Simulation summary

We ran r²SCAN on trigonal Cd2HgF6 [P-3m1] (under biaxial strain of +3% in the (0001) plane, other dimensions fixed) and found that its ⟨dNN⟩ is 2.362 Å, its minimum first-shell distance around Cd is 2.327 Å and its maximum first-shell bond length around cadmium is 2.416 Å. When ZrSi2C2Sn [P3m1] (on the lattice of GeSi2C2Sn) is calculated with PBEsol, the ⟨dNN⟩ is 1.964 Å and the ⟨d⟩ from the Zr site to its 3 NNs is 2.557 Å. When FeCr2O4 [Fd-3m] (+2% uniaxial strain along [110], other dimensions held) is calculated with PBEsol, the ⟨dNN⟩ is 1.970 Å, the minimum first-shell distance around O is 1.960 Å and the maximum first-shell bond length around oxygen is 1.998 Å. We ran PBE on trigonal SnSi5 [P3m1] (in the unit cell of GeSi5) and found that its ⟨dNN⟩ is 2.338 Å and its ⟨d⟩ from the Sn site to its 4 NNs is 2.487 Å. When TiVC2 [R-3m] (+2.25% shear strain between [1-100] and [0001]) is calculated with PBE, the ⟨dNN⟩ is 2.085 Å, the minimum first-shell distance around Ti is 2.124 Å and the maximum first-shell bond length around titanium is 2.158 Å. We ran PBEsol on orthorhombic TaNbO5 [Pmm2] (+3.6% [100]/[010] shear strain) and found that its ⟨dNN⟩ is 1.884 Å, its minimum first-shell distance around Nb is 1.800 Å and its maximum first-shell bond length around niobium is 2.195 Å. We ran PBE+D3(BJ) on monoclinic Y4O4SeTe [C2/m] (remark: doubtful) and found that its ⟨dNN⟩ is 2.431 Å and its lattice parameter c is 7.694 Å. We ran PBE on hexagonal Cr2AlC [P63/mmc] (in the unit cell of V2AlC) and found that its ⟨dNN⟩ is 2.188 Å and its ⟨d⟩ from the Cr site to its 3 NNs is 1.990 Å. When trigonal WSSe [P-3m1] (under biaxial strain of +2.4% in the (0001) plane, other dimensions fixed) is calculated with PBE+D3(BJ), the ⟨dNN⟩ is 2.469 Å, the minimum first-shell distance around S is 2.431 Å and the maximum first-shell bond length around sulfur is 2.431 Å. When tetragonal CsKNO8I [I-4m2] (under uniaxial strain of +2.4% in the [110] direction, other dimensions fixed) is calculated with PBE, the ⟨dNN⟩ is 1.822 Å, the minimum first-shell distance around Cs is 3.241 Å and the maximum first-shell bond length around cesium is 3.488 Å. We ran PBEsol on cubic VFeSb [F-43m] (in the unit cell of NbFeSb) and found that its ⟨dNN⟩ is 2.550 Å and its ⟨d⟩ from the V site to its 4 NNs is 2.550 Å. We ran r²SCAN on rhombohedral Zr2Rh4AlSb [R-3m] (under biaxial strain of +2% in the (0001) plane, other dimensions fixed) and found that its ⟨dNN⟩ is 2.647 Å, its minimum first-shell distance around Sb is 2.934 Å and its maximum first-shell bond length around antimony is 3.278 Å.